Simulation summary

an isolated pair of neutral Au and Hg atoms, lowest electronic state found, spin-unrestricted; scalar-relativistic ωB97M-V (remark: unlike r2SCAN's); net number of unpaired spins (0.45 Å apart) 3